Relaxed structures from a DFT study of Ni substituting for Si at the coincidence interface of tetragonal WSi2(110) with Ti-terminated TiN(111)

They can include metastable forms and reference structures, such as a clean host or a free molecule. Learned potentials proposed many of the starting structures, and made any amorphous part.

A periodic cell (NiSi53W27), relaxed in r2SCAN:
81
Lattice="9.6348 0 0 0 9.6348 0 4.8174 4.8174 11.7056" pbc="T T T"
W 3.218 0.001 0.001
W 6.415 0.002 0.001
W 3.21 3.212 0.001
W 6.422 3.213 0
W 9.633 3.22 0.001
W 3.211 6.424 0
W 6.423 6.425 0.001
W 9.634 6.417 0.001
Si 1.512 1.515 1.34
Si 8.121 1.514 1.34
Si 4.816 1.602 1.296
Si 1.599 4.819 1.296
Si 4.816 4.819 1.294
Si 8.033 4.819 1.296
Si 4.816 8.035 1.296
Si 1.512 8.123 1.34
Si 8.12 8.123 1.34
Si 3.202 3.204 2.603
Si 6.431 3.204 2.603
Si 9.633 3.181 2.616
Si 3.202 6.433 2.603
Si 6.431 6.433 2.603
Si 9.634 6.456 2.616
Si 3.179 9.635 2.616
Si 6.454 9.636 2.616
Ni 9.634 9.636 2.553
W 1.638 1.64 3.926
W 4.815 1.609 3.908
W 7.993 1.641 3.927
W 4.816 4.818 3.901
W 8.026 4.819 3.908
W 11.241 4.817 3.908
W 1.639 7.996 3.927
W 4.817 8.028 3.908
W 7.995 7.997 3.926
Si 9.633 9.636 5.065
Si 3.217 3.219 5.201
Si 6.417 3.218 5.201
Si 9.634 3.213 5.197
Si 3.216 6.419 5.201
Si 6.416 6.418 5.201
Si 9.633 6.425 5.197
Si 3.21 9.636 5.197
Si 6.422 9.636 5.197
Si 4.816 4.819 6.52
Si 8.028 4.819 6.519
Si 11.239 4.819 6.519
Si 4.816 8.031 6.519
Si 8.037 8.04 6.508
Si 11.23 8.04 6.508
Si 4.816 11.242 6.519
Si 8.037 11.233 6.508
Si 11.23 11.233 6.508
W 9.634 3.214 7.809
W 6.425 6.428 7.805
W 9.633 6.424 7.809
W 12.842 6.428 7.805
W 6.421 9.636 7.809
W 9.634 9.636 7.798
W 12.846 9.637 7.809
W 6.425 12.845 7.806
W 12.842 12.845 7.805
Si 4.816 4.819 9.09
Si 8.027 4.819 9.099
Si 11.24 4.819 9.099
Si 4.816 8.03 9.099
Si 8.03 8.033 9.097
Si 11.238 8.032 9.097
Si 4.816 11.243 9.099
Si 8.029 11.241 9.097
Si 11.237 11.24 9.097
Si 6.428 6.431 10.424
Si 9.634 6.427 10.422
Si 12.839 6.431 10.425
Si 6.424 9.637 10.422
Si 9.634 9.636 10.423
Si 12.843 9.636 10.422
Si 6.428 12.842 10.425
Si 9.633 12.846 10.422
Si 12.839 12.842 10.424
W 4.816 4.819 11.621

A periodic cell (N27NiSi47Ti36W24), relaxed in r2SCAN with the first 30 atoms held:
135
Lattice="9.0291 0 0 4.4596 7.8509 0 1.1133 0.648 23.2139" pbc="T T T"
N 1.393 0.815 18.825
N 4.409 0.815 18.827
N 7.416 0.819 18.832
N 2.883 3.438 18.827
N 5.902 3.44 18.822
N 8.902 3.415 18.766
N 4.371 6.05 18.832
N 7.362 6.061 18.766
N 10.405 6.061 18.758
Ti 8.887 5.177 19.726
Ti 10.403 2.574 19.937
Ti 7.372 7.781 19.937
Ti 4.415 2.574 20.029
Ti 7.415 2.587 19.98
Ti 5.908 5.177 19.98
Ti 11.872 5.18 19.973
Ti 10.364 7.771 19.973
Ti 13.375 7.789 20.056
Si 8.938 2.495 22.19
Si 11.162 3.832 22.215
Si 6.611 3.853 22.22
Si 6.58 6.546 22.19
Si 11.195 6.52 22.194
Si 8.841 7.819 22.215
W 6.651 1.257 22.339
W 4.374 5.169 22.339
W 8.888 5.178 22.281
W 2.152 1.257 22.361
Si 4.374 2.55 22.499
Si 13.404 7.806 22.52
Si 6.656 1.272 1.341
W 8.903 2.579 1.343
Si 6.647 3.889 1.3
Si 11.151 3.886 1.341
Si 4.375 5.19 1.341
Si 8.88 5.189 1.297
W 6.622 6.497 1.343
Si 8.87 7.808 1.342
Si 2.128 1.26 1.398
W 4.405 2.584 1.374
W 11.121 6.493 1.374
Si 13.402 7.822 1.405
W 1.009 0.623 3.635
W 5.523 0.623 3.625
Si 3.27 1.94 3.644
Si 7.777 1.943 3.624
Si 5.502 3.237 3.64
Si 10.004 3.237 3.626
W 3.237 4.548 3.624
W 7.75 4.547 3.617
Si 5.499 5.856 3.623
Si 9.998 5.856 3.631
Si 7.727 7.154 3.623
Si 12.238 7.159 3.635
Si 2.119 1.286 5.906
Si 6.628 1.289 5.92
W 4.369 2.596 5.897
W 8.885 2.593 5.894
Si 6.622 3.901 5.901
Si 11.145 3.904 5.909
Si 4.349 5.201 5.909
Si 8.85 5.202 5.891
W 6.598 6.52 5.889
W 11.112 6.519 5.877
Si 8.852 7.837 5.913
Si 13.369 7.837 5.904
W 1.002 0.637 8.149
W 5.495 0.638 8.144
W 7.714 4.562 8.141
Si 9.991 5.88 8.132
Si 12.202 7.172 8.129
Si 3.236 1.95 8.229
Si 5.479 3.249 8.245
Si 9.996 3.252 8.182
W 3.215 4.576 8.161
Si 5.47 5.875 8.203
Si 7.719 7.189 8.2
Si 7.717 1.945 8.273
Si 8.848 5.267 10.23
Si 13.158 7.968 10.201
W 4.277 2.673 10.423
W 8.914 2.674 10.407
W 6.611 6.516 10.404
W 11.087 6.484 10.381
Si 2.038 1.229 10.527
Si 6.619 3.786 10.519
Si 11.094 3.962 10.495
Si 4.326 5.333 10.526
Si 8.983 7.936 10.553
Ni 6.655 1.274 10.722
Ti 10.467 2.566 12.739
Ti 5.874 5.162 12.728
Ti 8.906 5.162 12.697
Ti 7.38 7.817 12.742
Ti 13.424 7.781 12.658
Ti 7.431 2.573 12.784
Ti 11.932 5.156 12.77
Ti 10.399 7.776 12.816
Ti 4.454 2.528 12.967
N 8.935 1.678 13.896
N 7.402 4.309 13.895
N 10.425 4.296 13.898
N 5.888 6.916 13.899
N 8.887 6.915 13.898
N 11.913 6.917 13.908
N 2.912 1.679 13.96
N 5.955 1.668 13.969
N 4.405 4.3 13.953
Ti 1.412 0.819 15.102
Ti 7.428 0.811 15.129
Ti 2.879 3.433 15.142
Ti 8.929 3.437 15.076
Ti 4.382 6.044 15.112
Ti 7.392 6.044 15.059
Ti 10.399 6.029 15.086
Ti 4.42 0.789 15.16
Ti 5.932 3.44 15.159
N 8.896 5.175 16.329
N 7.424 2.546 16.367
N 10.42 2.544 16.363
N 4.407 2.561 16.399
N 5.881 5.189 16.364
N 11.922 5.186 16.363
N 7.359 7.794 16.363
N 10.405 7.791 16.369
N 13.401 7.789 16.362
Ti 2.907 1.693 17.644
Ti 8.924 1.694 17.603
Ti 7.377 4.293 17.568
Ti 10.427 4.298 17.568
Ti 5.881 6.922 17.602
Ti 8.889 6.943 17.569
Ti 11.886 6.918 17.613
Ti 5.906 1.689 17.661
Ti 4.386 4.302 17.656

A periodic cell (N27NiSi47Ti36W24), relaxed in r2SCAN with the first 30 atoms held:
135
Lattice="9.0291 0 0 4.4596 7.8509 0 1.1133 0.648 23.2139" pbc="T T T"
N 1.393 0.815 18.825
N 4.409 0.815 18.827
N 7.416 0.819 18.832
N 2.883 3.438 18.827
N 5.902 3.44 18.822
N 8.902 3.415 18.766
N 4.371 6.05 18.832
N 7.362 6.061 18.766
N 10.405 6.061 18.758
Ti 8.887 5.177 19.726
Ti 10.403 2.574 19.937
Ti 7.372 7.781 19.937
Ti 4.415 2.574 20.029
Ti 7.415 2.587 19.98
Ti 5.908 5.177 19.98
Ti 11.872 5.18 19.973
Ti 10.364 7.771 19.973
Ti 13.375 7.789 20.056
Si 8.938 2.495 22.19
Si 11.162 3.832 22.215
Si 6.611 3.853 22.22
Si 6.58 6.546 22.19
Si 11.195 6.52 22.194
Si 8.841 7.819 22.215
W 6.651 1.257 22.339
W 4.374 5.169 22.339
W 8.888 5.178 22.281
W 2.152 1.257 22.361
Si 4.374 2.55 22.499
Si 13.404 7.806 22.52
Si 6.669 1.264 1.343
W 8.917 2.573 1.345
Si 6.661 3.882 1.302
Si 11.166 3.88 1.345
Si 4.388 5.183 1.343
Si 8.894 5.182 1.298
W 6.636 6.491 1.344
Si 8.883 7.801 1.345
Si 2.142 1.252 1.4
W 4.419 2.578 1.372
W 11.134 6.487 1.377
Si 13.415 7.814 1.407
W 1.035 0.609 3.635
W 5.549 0.608 3.627
Si 3.296 1.925 3.647
Si 7.802 1.928 3.628
Si 5.527 3.224 3.642
Si 10.032 3.224 3.626
W 3.263 4.535 3.627
W 7.777 4.533 3.618
Si 5.523 5.842 3.628
Si 10.026 5.843 3.642
Si 7.752 7.141 3.625
Si 12.264 7.145 3.642
Si 2.164 1.267 5.908
Si 6.664 1.265 5.924
W 4.411 2.575 5.897
W 8.921 2.575 5.889
Si 6.655 3.881 5.901
Si 11.184 3.884 5.918
Si 4.385 5.181 5.924
Si 8.889 5.181 5.892
W 6.638 6.496 5.889
W 11.152 6.499 5.895
Si 8.895 7.818 5.918
Si 13.405 7.81 5.914
W 1.075 0.633 8.095
W 7.761 4.525 8.135
Si 10.047 5.855 8.14
W 5.55 0.618 8.19
Si 7.812 1.901 8.224
Si 5.52 3.221 8.244
Si 10.047 3.224 8.188
W 3.272 4.532 8.19
Si 5.505 5.866 8.224
Si 7.76 7.154 8.188
Si 12.277 7.153 8.209
Si 3.278 1.916 8.256
Si 8.912 5.195 10.224
Ni 13.363 7.787 10.214
W 8.91 2.656 10.409
W 6.703 6.448 10.409
W 11.061 6.445 10.416
Si 6.876 1.093 10.548
W 4.401 2.569 10.456
Si 6.645 3.875 10.49
Si 11.188 3.887 10.509
Si 4.34 5.451 10.547
Si 8.9 7.821 10.508
Si 1.921 1.125 10.573
Ti 13.381 7.793 12.615
Ti 7.368 2.561 12.731
Ti 10.435 2.554 12.747
Ti 5.861 5.149 12.731
Ti 8.874 5.169 12.699
Ti 7.371 7.819 12.748
Ti 11.907 5.165 12.788
Ti 10.367 7.81 12.789
Ti 4.394 2.563 13.01
N 8.908 1.684 13.885
N 7.381 4.301 13.884
N 10.397 4.302 13.89
N 5.86 6.921 13.885
N 8.871 6.923 13.891
N 11.892 6.926 13.892
N 2.881 1.681 13.971
N 5.916 1.683 13.969
N 4.382 4.32 13.969
Ti 1.394 0.816 15.098
Ti 7.415 0.815 15.111
Ti 8.898 3.443 15.062
Ti 7.385 6.044 15.061
Ti 10.376 6.044 15.079
Ti 4.365 6.052 15.111
Ti 4.397 0.785 15.16
Ti 2.85 3.443 15.16
Ti 5.92 3.451 15.161
N 8.884 5.175 16.326
N 7.411 2.546 16.361
N 10.401 2.543 16.36
N 4.395 2.563 16.401
N 5.87 5.193 16.361
N 11.91 5.195 16.363
N 7.345 7.795 16.361
N 10.395 7.797 16.363
N 13.384 7.795 16.359
Ti 2.902 1.693 17.649
Ti 8.919 1.697 17.599
Ti 7.371 4.295 17.567
Ti 10.42 4.302 17.566
Ti 5.876 6.923 17.599
Ti 8.883 6.943 17.566
Ti 11.879 6.918 17.611
Ti 5.902 1.69 17.658
Ti 4.381 4.305 17.657

A periodic cell (N27NiSi47Ti36W24), relaxed in r2SCAN with the first 30 atoms held:
135
Lattice="9.0291 0 0 4.4596 7.8509 0 1.1133 0.648 23.2139" pbc="T T T"
N 1.393 0.815 18.825
N 4.409 0.815 18.827
N 7.416 0.819 18.832
N 2.883 3.438 18.827
N 5.902 3.44 18.822
N 8.902 3.415 18.766
N 4.371 6.05 18.832
N 7.362 6.061 18.766
N 10.405 6.061 18.758
Ti 8.887 5.177 19.726
Ti 10.403 2.574 19.937
Ti 7.372 7.781 19.937
Ti 4.415 2.574 20.029
Ti 7.415 2.587 19.98
Ti 5.908 5.177 19.98
Ti 11.872 5.18 19.973
Ti 10.364 7.771 19.973
Ti 13.375 7.789 20.056
Si 8.938 2.495 22.19
Si 11.162 3.832 22.215
Si 6.611 3.853 22.22
Si 6.58 6.546 22.19
Si 11.195 6.52 22.194
Si 8.841 7.819 22.215
W 6.651 1.257 22.339
W 4.374 5.169 22.339
W 8.888 5.178 22.281
W 2.152 1.257 22.361
Si 4.374 2.55 22.499
Si 13.404 7.806 22.52
Si 6.665 1.274 1.34
W 8.912 2.582 1.341
Si 6.656 3.893 1.3
Si 11.161 3.889 1.341
Si 4.384 5.194 1.341
Si 8.889 5.192 1.295
W 6.631 6.501 1.343
Si 8.878 7.811 1.342
Si 2.137 1.263 1.398
W 4.414 2.588 1.372
W 11.13 6.496 1.375
Si 13.411 7.825 1.405
W 1.026 0.63 3.634
W 5.538 0.628 3.624
Si 3.287 1.945 3.643
Si 7.794 1.949 3.623
Si 5.518 3.243 3.638
Si 10.023 3.244 3.619
W 3.254 4.554 3.623
W 7.769 4.553 3.615
Si 5.518 5.863 3.628
Si 10.014 5.862 3.631
Si 7.744 7.16 3.621
Si 12.254 7.165 3.633
Si 2.151 1.292 5.908
Si 6.65 1.295 5.911
W 4.396 2.605 5.895
W 8.91 2.602 5.887
Si 6.648 3.915 5.894
Si 11.167 3.909 5.908
Si 4.369 5.207 5.906
Si 8.875 5.215 5.893
W 6.624 6.527 5.893
W 11.137 6.527 5.876
Si 8.873 7.844 5.918
Si 13.398 7.843 5.896
W 1.032 0.664 8.141
W 5.541 0.658 8.139
W 7.757 4.561 8.145
Si 10.03 5.902 8.129
Si 12.246 7.184 8.127
Si 3.279 1.955 8.248
Si 7.774 1.957 8.196
Si 5.512 3.267 8.222
Si 10.027 3.265 8.196
W 3.242 4.583 8.162
Si 5.503 5.883 8.181
Si 7.769 7.22 8.275
Si 8.87 5.443 10.205
Si 13.345 7.878 10.219
W 8.903 2.612 10.401
W 4.374 2.718 10.427
W 6.556 6.529 10.404
W 11.163 6.518 10.378
Si 2.212 1.223 10.528
Si 6.695 3.94 10.495
Si 11.104 3.97 10.497
Si 4.341 5.308 10.521
Si 6.542 1.208 10.554
Ni 8.874 7.845 10.727
Ti 7.388 2.568 12.73
Ti 10.436 2.562 12.734
Ti 5.864 5.142 12.731
Ti 8.893 5.179 12.668
Ti 13.4 7.789 12.685
Ti 11.922 5.152 12.772
Ti 7.363 7.787 12.786
Ti 10.402 7.78 12.819
Ti 4.406 2.513 12.976
N 8.918 1.679 13.896
N 7.39 4.3 13.884
N 10.408 4.295 13.888
N 5.86 6.907 13.911
N 8.879 6.913 13.907
N 11.909 6.911 13.917
N 2.881 1.667 13.96
N 5.933 1.666 13.964
N 4.387 4.291 13.955
Ti 1.403 0.816 15.116
Ti 7.419 0.813 15.127
Ti 2.861 3.423 15.146
Ti 5.919 3.43 15.147
Ti 8.908 3.429 15.06
Ti 4.371 6.028 15.119
Ti 7.385 6.031 15.074
Ti 10.385 6.027 15.083
Ti 4.406 0.783 15.163
N 8.889 5.166 16.326
N 7.416 2.544 16.362
N 10.406 2.542 16.363
N 4.4 2.557 16.399
N 5.873 5.181 16.365
N 11.914 5.182 16.366
N 7.35 7.788 16.367
N 10.398 7.788 16.369
N 13.389 7.785 16.365
Ti 2.905 1.691 17.648
Ti 8.921 1.693 17.601
Ti 7.374 4.292 17.563
Ti 10.423 4.297 17.563
Ti 5.875 6.922 17.607
Ti 8.885 6.941 17.57
Ti 11.883 6.917 17.616
Ti 5.903 1.688 17.661
Ti 4.383 4.3 17.657

A periodic cell (N27NiSi47Ti36W24), relaxed in r2SCAN with the first 30 atoms held:
135
Lattice="9.0291 0 0 4.4596 7.8509 0 1.1133 0.648 23.2139" pbc="T T T"
N 1.393 0.815 18.825
N 4.409 0.815 18.827
N 7.416 0.819 18.832
N 2.883 3.438 18.827
N 5.902 3.44 18.822
N 8.902 3.415 18.766
N 4.371 6.05 18.832
N 7.362 6.061 18.766
N 10.405 6.061 18.758
Ti 8.887 5.177 19.726
Ti 10.403 2.574 19.937
Ti 7.372 7.781 19.937
Ti 4.415 2.574 20.029
Ti 7.415 2.587 19.98
Ti 5.908 5.177 19.98
Ti 11.872 5.18 19.973
Ti 10.364 7.771 19.973
Ti 13.375 7.789 20.056
Si 8.938 2.495 22.19
Si 11.162 3.832 22.215
Si 6.611 3.853 22.22
Si 6.58 6.546 22.19
Si 11.195 6.52 22.194
Si 8.841 7.819 22.215
W 6.651 1.257 22.339
W 4.374 5.169 22.339
W 8.888 5.178 22.281
W 2.152 1.257 22.361
Si 4.374 2.55 22.499
Si 13.404 7.806 22.52
Si 6.663 1.258 1.344
W 8.911 2.565 1.345
Si 6.655 3.876 1.302
Si 11.16 3.873 1.343
Si 4.382 5.176 1.344
Si 8.888 5.176 1.299
W 6.629 6.485 1.344
Si 8.877 7.794 1.343
Si 2.137 1.246 1.4
W 4.413 2.571 1.374
W 11.129 6.48 1.375
Si 13.409 7.808 1.408
W 1.025 0.597 3.637
W 5.538 0.595 3.628
Si 3.285 1.913 3.647
Si 7.792 1.917 3.627
Si 5.516 3.211 3.643
Si 10.022 3.213 3.626
W 3.252 4.523 3.628
W 7.766 4.521 3.617
Si 5.515 5.829 3.627
Si 10.013 5.829 3.638
Si 7.743 7.127 3.625
Si 12.251 7.131 3.643
Si 2.148 1.249 5.909
Si 6.643 1.245 5.914
W 4.391 2.555 5.899
W 8.909 2.552 5.891
Si 6.641 3.864 5.9
Si 11.164 3.865 5.925
Si 4.365 5.16 5.914
Si 8.879 5.167 5.902
W 6.62 6.485 5.891
W 11.132 6.479 5.897
Si 8.875 7.798 5.925
Si 13.395 7.796 5.901
W 1.035 0.602 8.138
W 7.724 4.495 8.095
Si 12.237 7.121 8.136
W 5.527 0.598 8.194
Si 7.78 1.903 8.188
Si 10.012 3.225 8.218
W 3.25 4.509 8.194
Si 5.498 5.824 8.188
Si 10.007 5.823 8.209
Si 7.75 7.112 8.218
Si 3.275 1.905 8.251
Si 5.518 3.21 8.25
Ni 8.917 5.189 10.228
Si 13.371 7.782 10.217
W 8.912 2.501 10.411
W 6.577 6.515 10.41
W 11.197 6.516 10.411
Si 2.117 1.233 10.523
Si 6.676 1.213 10.531
W 4.399 2.559 10.461
Si 6.82 3.971 10.525
Si 11.005 4 10.509
Si 4.353 5.204 10.529
Si 8.914 7.592 10.509
Ti 8.911 5.191 12.598
Ti 7.385 2.566 12.739
Ti 10.453 2.559 12.744
Ti 5.876 5.16 12.739
Ti 7.386 7.83 12.743
Ti 13.408 7.808 12.684
Ti 11.931 5.177 12.794
Ti 10.391 7.823 12.795
Ti 4.406 2.569 13.013
N 8.925 1.696 13.898
N 7.409 4.316 13.865
N 10.408 4.312 13.871
N 5.879 6.929 13.897
N 8.886 6.925 13.872
N 11.905 6.933 13.911
N 2.895 1.688 13.975
N 5.927 1.692 13.975
N 4.395 4.324 13.974
Ti 1.411 0.826 15.11
Ti 7.421 0.825 15.121
Ti 8.915 3.447 15.055
Ti 10.384 6.048 15.07
Ti 4.378 6.051 15.12
Ti 7.397 6.056 15.055
Ti 4.41 0.794 15.159
Ti 2.865 3.448 15.159
Ti 5.921 3.45 15.162
N 8.893 5.18 16.319
N 4.403 2.567 16.403
N 7.42 2.553 16.36
N 10.407 2.55 16.36
N 5.881 5.198 16.36
N 11.914 5.199 16.363
N 7.354 7.796 16.361
N 10.401 7.798 16.363
N 13.393 7.799 16.364
Ti 2.906 1.696 17.646
Ti 8.922 1.699 17.6
Ti 7.376 4.297 17.562
Ti 10.423 4.304 17.566
Ti 5.879 6.925 17.601
Ti 8.886 6.944 17.566
Ti 11.882 6.92 17.61
Ti 5.904 1.692 17.661
Ti 4.384 4.305 17.661

A periodic cell (N27NiSi47Ti36W24), relaxed in r2SCAN with the first 30 atoms held:
135
Lattice="9.0291 0 0 4.4596 7.8509 0 1.1133 0.648 23.2139" pbc="T T T"
N 1.393 0.815 18.825
N 4.409 0.815 18.827
N 7.416 0.819 18.832
N 2.883 3.438 18.827
N 5.902 3.44 18.822
N 8.902 3.415 18.766
N 4.371 6.05 18.832
N 7.362 6.061 18.766
N 10.405 6.061 18.758
Ti 8.887 5.177 19.726
Ti 10.403 2.574 19.937
Ti 7.372 7.781 19.937
Ti 4.415 2.574 20.029
Ti 7.415 2.587 19.98
Ti 5.908 5.177 19.98
Ti 11.872 5.18 19.973
Ti 10.364 7.771 19.973
Ti 13.375 7.789 20.056
Si 8.938 2.495 22.19
Si 11.162 3.832 22.215
Si 6.611 3.853 22.22
Si 6.58 6.546 22.19
Si 11.195 6.52 22.194
Si 8.841 7.819 22.215
W 6.651 1.257 22.339
W 4.374 5.169 22.339
W 8.888 5.178 22.281
W 2.152 1.257 22.361
Si 4.374 2.55 22.499
Si 13.404 7.806 22.52
Si 6.676 1.266 1.339
W 8.924 2.574 1.341
Si 6.667 3.884 1.3
Si 11.173 3.881 1.341
Si 4.395 5.185 1.339
Si 8.9 5.184 1.294
W 6.643 6.493 1.341
Si 8.89 7.803 1.341
Si 2.149 1.254 1.397
W 4.426 2.58 1.371
W 11.141 6.488 1.374
Si 13.423 7.816 1.403
W 1.05 0.613 3.632
W 5.563 0.611 3.623
Si 3.312 1.93 3.64
Si 7.817 1.932 3.622
Si 5.54 3.226 3.641
Si 10.047 3.228 3.619
W 3.277 4.538 3.623
W 7.792 4.537 3.611
Si 5.54 5.846 3.622
Si 10.039 5.845 3.632
Si 7.768 7.144 3.619
Si 12.278 7.148 3.632
Si 2.19 1.275 5.897
Si 6.681 1.269 5.908
W 4.433 2.58 5.896
W 8.942 2.581 5.885
Si 6.682 3.889 5.888
Si 11.205 3.884 5.916
Si 4.404 5.182 5.908
Si 8.913 5.188 5.885
W 6.661 6.501 5.885
W 11.17 6.502 5.88
Si 8.912 7.825 5.917
Si 13.426 7.815 5.894
W 1.066 0.619 8.088
W 7.796 4.537 8.137
Si 10.073 5.862 8.136
Si 12.296 7.155 8.147
W 5.583 0.613 8.175
Si 7.825 1.929 8.183
Si 5.552 3.23 8.207
Si 10.085 3.22 8.199
W 3.291 4.55 8.175
Si 5.543 5.851 8.182
Si 7.782 7.177 8.199
Si 3.283 1.911 8.325
Si 8.967 5.219 10.225
Si 13.539 7.879 10.222
W 4.528 2.634 10.423
W 8.937 2.614 10.396
W 6.686 6.48 10.396
W 11.165 6.498 10.39
Si 6.767 1.184 10.532
Si 11.229 3.78 10.528
Si 6.727 3.916 10.49
Si 4.372 5.298 10.531
Si 8.833 7.896 10.527
Ni 2.111 1.23 10.706
Ti 7.358 2.561 12.729
Ti 5.858 5.139 12.729
Ti 8.849 5.154 12.689
Ti 13.366 7.784 12.681
Ti 10.396 2.561 12.798
Ti 11.91 5.174 12.781
Ti 7.359 7.78 12.798
Ti 10.378 7.806 12.781
Ti 4.354 2.539 12.974
N 8.896 1.679 13.903
N 7.369 4.293 13.9
N 10.389 4.306 13.894
N 5.851 6.912 13.903
N 8.872 6.912 13.893
N 11.878 6.917 13.915
N 2.86 1.668 13.966
N 5.897 1.68 13.958
N 4.37 4.304 13.958
Ti 1.392 0.815 15.122
Ti 7.406 0.813 15.118
Ti 5.901 3.439 15.143
Ti 8.883 3.436 15.076
Ti 4.361 6.045 15.119
Ti 7.372 6.032 15.076
Ti 10.372 6.041 15.071
Ti 4.386 0.789 15.163
Ti 2.849 3.429 15.163
N 8.881 5.174 16.33
N 7.401 2.546 16.363
N 10.396 2.545 16.368
N 4.392 2.56 16.402
N 5.865 5.184 16.364
N 11.904 5.19 16.366
N 7.344 7.789 16.368
N 10.389 7.794 16.366
N 13.376 7.789 16.366
Ti 2.9 1.693 17.65
Ti 8.916 1.693 17.604
Ti 7.369 4.293 17.569
Ti 10.419 4.299 17.568
Ti 5.872 6.923 17.604
Ti 8.88 6.943 17.569
Ti 11.877 6.917 17.614
Ti 5.898 1.689 17.657
Ti 4.379 4.301 17.657

A periodic cell (N27NiSi47Ti36W24), relaxed in r2SCAN with the first 30 atoms held:
135
Lattice="9.0291 0 0 4.4596 7.8509 0 1.1133 0.648 23.2139" pbc="T T T"
N 1.393 0.815 18.825
N 4.409 0.815 18.827
N 7.416 0.819 18.832
N 2.883 3.438 18.827
N 5.902 3.44 18.822
N 8.902 3.415 18.766
N 4.371 6.05 18.832
N 7.362 6.061 18.766
N 10.405 6.061 18.758
Ti 8.887 5.177 19.726
Ti 10.403 2.574 19.937
Ti 7.372 7.781 19.937
Ti 4.415 2.574 20.029
Ti 7.415 2.587 19.98
Ti 5.908 5.177 19.98
Ti 11.872 5.18 19.973
Ti 10.364 7.771 19.973
Ti 13.375 7.789 20.056
Si 8.938 2.495 22.19
Si 11.162 3.832 22.215
Si 6.611 3.853 22.22
Si 6.58 6.546 22.19
Si 11.195 6.52 22.194
Si 8.841 7.819 22.215
W 6.651 1.257 22.339
W 4.374 5.169 22.339
W 8.888 5.178 22.281
W 2.152 1.257 22.361
Si 4.374 2.55 22.499
Si 13.404 7.806 22.52
Si 6.671 1.263 1.346
W 8.916 2.572 1.34
Si 6.659 3.881 1.303
Si 11.165 3.879 1.346
Si 4.389 5.183 1.346
Si 8.894 5.181 1.298
W 6.636 6.489 1.34
Si 8.883 7.8 1.346
Si 2.141 1.251 1.408
W 4.419 2.577 1.369
W 11.135 6.486 1.374
Si 13.415 7.813 1.409
W 1.038 0.609 3.637
W 5.548 0.608 3.622
Si 3.298 1.925 3.649
Si 7.803 1.923 3.635
Si 5.528 3.223 3.645
Si 10.032 3.221 3.625
W 3.264 4.532 3.622
W 7.775 4.53 3.612
Si 5.522 5.844 3.636
Si 10.022 5.838 3.627
Si 7.752 7.139 3.625
Si 12.272 7.148 3.649
W 11.136 6.487 5.841
Si 6.674 1.239 5.941
Si 2.159 1.262 5.895
W 4.414 2.574 5.898
W 8.921 2.578 5.887
Si 6.658 3.881 5.901
Si 11.183 3.882 5.919
Si 4.37 5.199 5.941
Si 8.897 5.183 5.897
W 6.643 6.491 5.887
Si 8.894 7.815 5.92
Si 13.376 7.791 6.019
W 1.134 0.665 8.144
W 7.771 4.528 8.143
Si 10.15 5.912 8.13
Ni 12.306 7.167 8.122
W 5.521 0.637 8.201
Si 7.828 1.804 8.189
Si 3.3 1.926 8.233
Si 5.543 3.231 8.23
Si 10.04 3.246 8.179
W 3.276 4.493 8.201
Si 5.43 5.923 8.189
Si 7.777 7.133 8.179
Si 13.319 7.757 10.054
Si 8.924 5.199 10.201
W 8.919 2.587 10.4
W 6.65 6.484 10.4
W 11.103 6.467 10.434
Si 2.077 1.214 10.532
Si 6.721 1.185 10.53
W 4.414 2.574 10.465
Si 6.687 3.897 10.489
Si 11.159 3.903 10.51
Si 4.345 5.266 10.529
Si 8.901 7.783 10.51
Ti 13.395 7.801 12.606
Ti 7.369 2.563 12.734
Ti 10.432 2.556 12.749
Ti 5.865 5.149 12.734
Ti 8.87 5.167 12.69
Ti 7.371 7.816 12.749
Ti 11.907 5.178 12.787
Ti 10.379 7.804 12.788
Ti 4.395 2.564 13.01
N 8.91 1.683 13.886
N 7.383 4.302 13.89
N 10.399 4.303 13.894
N 5.86 6.924 13.886
N 8.873 6.924 13.894
N 11.897 6.93 13.899
N 2.877 1.679 13.966
N 5.921 1.682 13.967
N 4.382 4.325 13.967
Ti 1.398 0.819 15.101
Ti 7.417 0.817 15.115
Ti 8.899 3.441 15.061
Ti 7.383 6.046 15.061
Ti 10.376 6.044 15.078
Ti 4.368 6.053 15.115
Ti 4.399 0.792 15.159
Ti 2.857 3.441 15.159
Ti 5.921 3.451 15.159
N 8.885 5.176 16.322
N 7.412 2.547 16.362
N 10.403 2.545 16.36
N 4.396 2.563 16.401
N 5.871 5.194 16.362
N 11.91 5.196 16.362
N 7.347 7.795 16.36
N 10.395 7.796 16.362
N 13.386 7.796 16.359
Ti 2.902 1.694 17.649
Ti 8.918 1.695 17.599
Ti 7.372 4.295 17.566
Ti 10.422 4.301 17.567
Ti 5.874 6.924 17.599
Ti 8.883 6.945 17.568
Ti 11.881 6.919 17.612
Ti 5.901 1.69 17.658
Ti 4.381 4.303 17.658
